amorphous In-Ga-Zn oxide (In:Ga:Zn = 5:1:6), O atom (bonded to 2 In and 2 Zn; 3.04 Å from the defect) at an O vacancy (charge 0; the missing O was bonded to 3 In; nearest metals In at 1.5 Å, In at 2.2 Å, In at 2.6 Å, In at 3.5 Å and Zn at 3.5 Å) by r2SCAN (remark: such values missed their lab check; a learned potential made the glass; includes a lasting rearrangement of the glass; the sign means little, as η is near 1) → quadrupole coupling C_Q of ¹⁷O 2.48 MHz, field-gradient asymmetry η 0.96
bare (0001)-oriented slab of hexagonal La2O3, C atom (bonded to H and 2 C; one of 3 alike) of intact adsorbed aniline, 0.83 nm⁻² coverage by r²SCAN ΔSCF on r²SCAN+rVV10 geometries (remark: not checked against measurements; a little less sure, as it converged slowly) → core-level C 1s binding-energy shift (relative to C bonded to H and 2 C in gaseous aniline, a mean over 3 such atoms) -0.33 eV, final-state (screening) part of the C 1s shift (relative to C bonded to H and 2 C in gaseous aniline, a mean over 3 such atoms) -1.22 eV
Al(C2H5)3* → Al(C2H5)2* + C2H5* on Cl-precovered (6.9 nm⁻²) Al/Sc-terminated Al3Sc(111), supercell area of 1.16 nm² by rev-vdW-DF2 (remark: this method missed its lab check on clean surfaces' barriers; the layer rearranges into a higher form than its reference, and a lower one may exist; it binds differently on the clean surface) → energy of the transition state less that on the clean surface, both relative to the gas 0.85 eV
the gas-phase protolysis SiH2I2 + HBr → SiH2BrI + HI by PW6B95-D3(BJ)//ωB97X-D3(BJ) → reaction enthalpy at 298 K -8.6 kJ/mol
NbN (space group P-6m2), Pd migration by the vacancy mechanism, on Nb's site, paired with a vacancy of Nb by r2SCAN (remark: this method missed its lab check) → activation energy of diffusion at a fixed vacancy concentration 1.96 eV
amorphous In-Ga oxide (In:Ga = 1:5), O atom (bonded to 1 In and 2 Ga; 2.97 Å from the defect) at an O vacancy (charge 0; the missing O was bonded to 1 In and 2 Ga; nearest metals Ga at 1.4 Å, In at 2.0 Å, Ga at 2.7 Å, Ga at 2.9 Å and Ga at 3.3 Å) by r2SCAN (remark: such values missed their lab check; a learned potential made the glass; the sign means little, as η is near 1) → quadrupole coupling C_Q of ¹⁷O -4.07 MHz, field-gradient asymmetry η 0.92
clean Ni(111) single-crystal surface, ordered monolayer of the thiol C6H6S (R-SH → RS* + ½ H2, R = phenyl), coverage 3.85 molecules nm⁻², 2 per surface cell by rev-vdW-DF2 (remark: not checked against measurements) → work function of the uncoated surface 5.37 eV
gaseous SiOClBr, name: bromochlorooxosilicon by G0W0@ωB97X-D3(BJ)//ωB97X-D3(BJ) (remark: not checked against measurements) → binding energy of occupied level 10 (counted from the highest, with levels of like energy grouped) 25.7 eV, binding energy of occupied level 11 (counted from the highest, with levels of like energy grouped) 26.9 eV, binding energy of occupied level 12 (counted from the highest, with levels of like energy grouped) 29.1 eV
wurtzite AlN, O–O complex (O_N–O_N), charge -1, spin 1/2, about C1 symmetry, nucleus: Al with 3 N at 1.94 to 1.98 Å and 1 Al at 2.54 Å, 3.0 Å from the atom with the most spin by PBEsol on HSE06 geometries (remark: this charge is never the stable one; the isotropic part lacks core polarization) → isotropic ²⁷Al hyperfine coupling a -31.7 MHz, axial ²⁷Al hyperfine coupling b (A∥ = a + 2b) 10.4 MHz
tungsten vacancy near the interface of amorphous HfO2 on monolayer WSe2, 3.2 Å into monolayer WSe2 from interface 2, site bonded to 6 Se by r²SCAN+rVV10 (remark: one site in one model; the carrier is trapped on other atoms nearby; not converged with the cell's size; the same calculation in HSE06 missed its lab check) → transition level above valence band of monolayer WSe2 (-3/-4) 1.14 eV
single Co adatom on Au-substituted Cu(100) (Au in 1/4 of the top layer) by RPBE (remark: not checked against measurements; the added element's arrangement is assumed) → hopping diffusion barrier in the easiest direction 0.600 eV
the reaction N(CH3)2* → CH3NCH2* + H* on Si-terminated NbSi2(10-12) precovered with 13.7 Si per nm², 1.53 nm² cell by optB88-vdW//rev-vdW-DF2 (remark: the same calculation in rev-vdW-DF2 missed its lab check on clean surfaces' barriers; the surface itself rearranges; the layer rearranges into a lower form than its reference; the layer has a lower arrangement that the search missed) → reverse activation barrier from the separately adsorbed products 1.17 eV
gaseous RhCp(PMe3), name: (cyclopentadienyl)(trimethylphosphine)rhodium by binary-encounter-Bethe (BEB) theory on G0W0 levels//ωB97X-D3(BJ) (remark: not checked against measurements; a ground state's spin is unsure) → total electron-impact ionization cross section at 8 eV 0.767 Å², total electron-impact ionization cross section at 10 eV 2.60 Å², total electron-impact ionization cross section at 12 eV 4.67 Å², total electron-impact ionization cross section at 15 eV 8.73 Å², total electron-impact ionization cross section at 20 eV 16.2 Å², total electron-impact ionization cross section at 30 eV 26.4 Å²
amorphous SiO2 with 4.1 OH per nm², band of the N-C stretch of CH2 bonded to C and N (mixed with the N-C stretch of CH3 bonded to N; one mode per cell) at the reacting site after the step (O)2Hf(NEtMe)2* + H2O → (O)2Hf(NEtMe)(OH)* + HNEtMe (earlier: Hf(NEtMe)4 binds at O-H and loses NEtMe as HNEtMe, then the grafted group loses NEtMe as HNEtMe to another O-H), 1.5 nm² cell by PBEsol (remark: not checked against measurements; one small patch, and a learned potential made the glass; the product may have lower forms; rough, from few k-points) → infrared intensity (per cell, summed over both in-plane directions) 72 km/mol
a shorted capacitor of polar (Pca21) HfO2 (111) between Ru(0001) electrodes, 6 cation planes thick, hcp Ru strained to fit the film, abrupt single-domain model, polarization counted from cubic fluorite, with 1/2 O added for each outermost cation at its top interface, polarized toward the top interface by r²SCAN+rVV10 (remark: the same calculation in HSE06 missed its lab check) → electron barrier (interface that the polarization points away from) 2.22 eV, electron barrier (interface that the polarization points toward) 2.79 eV, hole barrier (interface that the polarization points away from) 2.78 eV, hole barrier (interface that the polarization points toward) 2.22 eV
COOH* → CO2* + H* on the Al-terminated NiAl(100) surface by r²SCAN+rVV10//rev-vdW-DF2 (remark: the same calculation in rev-vdW-DF2 missed its lab check) → activation barrier from the adsorbed reactant 0.80 eV
hydroxylated alpha-Al2O3 (0001) carrying 15.3 × 10¹⁴ bridging OH/cm², band of the antisymmetric Mo-Cl stretch of Cl bonded to Mo (2 modes per cell) at the reacting site before the step O-MoCl4* + H2O → O-MoCl3(OH)* + HCl (earlier: MoCl5 binds at O-H and loses Cl as HCl), 1.4 nm² surface cell by PBEsol → mean length of the stretching bonds 2.315 Å
SiO2/4H-SiC(11-20) stack, Si atom (bonded to 3 C at 1.87 to 1.88 Å and 1 Si at 2.17 Å; bonded to the added Si; 1.9 Å into the 4H-SiC from the interface) at Si on C's site (charge 0; 3.7 Å into the 4H-SiC from the interface) in a stack by HSE06 (remark: one small model of the interface) → intrinsic-atomic-orbital (IAO) charge of Si (ground state) 0.80 e
TiSi2 (space group Cmcm), Rh_i migration, a < c < b by r2SCAN → Bader charge of Rh (in the lowest state) -2.80 e, magnetic moment of Rh (in the lowest state) 0 μB, relaxation volume (in the lowest state) 24.1 Å³, shortest Rh-Si distance (in the lowest state) 2.20 Å, shortest Rh-Ti distance (in the lowest state) 2.80 Å
B–N bond cleavage in B(NH2)(OH)–NHB(NH2)2 (cluster model of BN) by aqueous H3PO4, extra explicit waters: 3, etchant: 1 M, mechanism: associative by PBE0-D3(BJ)/SMD//B3LYP-D4 (remark: this method missed its lab check) → Gibbs energy of the product complex relative to the separated reactants (25 °C) -61.7 kJ/mol
substitutional titanium on the tungsten sublattice of an unsupported 2H-WS2 monolayer at 2% tensile biaxial strain by r²SCAN+rVV10 (remark: not checked against measurements) → formation energy when neutral (from hcp Ti and bcc W) -0.91 eV
tetragonal P42/nmc ZrO2 co-doped with Sc on 6.25% of cation sites and H on 3.12% of anion sites, relaxed lattice parameters and positions (zero stress), one Zr30Sc2O62H2 SQS, no configurational averaging by r²SCAN+rVV10 (remark: not checked against measurements) → mean optical permittivity 5.11
amorphous In-Ga-Zn-O (In:Ga:Zn = 2:1:3), O atom (bonded to 2 In, 1 Ga and 1 Zn; 3.80 Å from the defect) at interstitial H (charge +1; as a hydroxyl; nearest metals In at 2.5 Å, In at 2.7 Å, In at 2.8 Å, Zn at 2.9 Å and Zn at 3.1 Å) by HSE06 on r²SCAN geometries (remark: such values missed their lab check; a learned potential made the glass) → quadrupole coupling C_Q of ¹⁷O -1.62 MHz
BiSbTe3 (space group P2/m), Co substitutional on Sb, atomically ordered alloy by r²SCAN+rVV10 → Bader charge of the Co atom (defect charge -2) 0.42 e
HfN(100), Hf/N-terminated: CO* → C* + O* by rev-vdW-DF2 (remark: this method missed its lab check; the barrier may be too low, as DFT didn't follow the whole path) → activation barrier from the adsorbed reactant 0.86 eV, energy of the transition state relative to the gas-phase reactant -0.30 eV
adsorbate-free Ge(100) with buckled Ge-Ge dimers in a p(2×2) arrangement, O atom (bonded to C) of intact adsorbed CO, 0.78 nm⁻² coverage by r²SCAN+rVV10 → bond length O-C 1.14 Å, height above the adsorbate-free surface's top heavy atom 2.0 Å
alpha-GaN, B–In complex (B_Ga–In_Ga), charge 0, C1 symmetry, local vibrational mode: the 5th highest of 7 found about its light atoms, in a phonon gap by r2SCAN (remark: its lab check passed, but had no case like this; the defect has a further local mode, which wasn't calculated) → isotope shift of the harmonic wavenumber (¹⁰B in place of ¹¹B at the defect's B) 4.4 cm-1
gaseous Rh(CO)(NH3), name: ammine(carbonyl)rhodium by binary-encounter-Bethe (BEB) theory on G0W0 levels//ωB97X-D3(BJ) (remark: not checked against measurements) → peak total electron-impact ionization cross section 14.5 Å², electron energy at the peak of the ionization cross section 76 eV
HfZrO4 (space group Pc), N–Ta complex (N_O–Ta_Hf), polar orthorhombic phase, Hf and Zr in alternate (001) planes, charge -1, spin 1/2, on the O site with 2 Hf and 2 Zr at a mean 2.19 Å, about C1 symmetry, nucleus: O with 1 Ta at 2.07 Å, 1 Zr at 2.13 Å and 1 Hf at 2.15 Å, 2.07 Å from the atom with the most spin by HSE06 → isotropic ¹⁷O hyperfine coupling a 4.35 MHz, axial ¹⁷O hyperfine coupling b (A∥ = a + 2b) -2.81 MHz, quadrupole coupling eQVzz/h of ¹⁷O 2.41 MHz, field-gradient asymmetry η 0.28, net spin on the atom (in its Voronoi cell) 0.034 electrons, net s spin on the atom (in its PAW sphere) -0.001 electrons
amorphous In-Ga oxide (In:Ga = 1:1), O atom (bonded to 2 In and 2 Ga; to 1 In and 2 Ga without the defect; 3.94 Å from the defect) at an O vacancy (charge +2; the missing O was bonded to 1 In and 2 Ga; nearest metals In at 2.2 Å, Ga at 2.4 Å, Ga at 2.8 Å, In at 2.9 Å and In at 3.4 Å) by HSE06 on r²SCAN geometries (remark: such values missed their lab check; a learned potential made the glass; includes a lasting rearrangement of the glass; the sign means little, as η is near 1) → quadrupole coupling C_Q of ¹⁷O -2.23 MHz
ScN (space group Fm-3m), pure shear stress on the (111) plane in the [11-2] direction by r2SCAN → strain energy (at 1.4% shear strain) 1.1 meV/atom, strain energy (at 3.5% shear strain) 7.1 meV/atom, strain energy (at 7% shear strain) 28.5 meV/atom
short-circuited RuAl(110)/Hf0.5Zr0.5O2(001)/RuAl(110) capacitor with a ferroelectric Pca2_1 film, 8 cation planes thick, ordered alloy, CsCl-type RuAl strained to fit the film, abrupt single-domain model, polarization counted from cubic fluorite, with 1/2 O removed for each outermost cation at its top interface, at the bottom electrode by spin-polarized r²SCAN+rVV10 on geometries relaxed without spin (remark: the same calculation in r2SCAN+rVV10 missed its lab check; includes any change in the interface's bonding) → change in the electron barrier on polarization switching (pointing away from the electrode minus toward it) -0.12 eV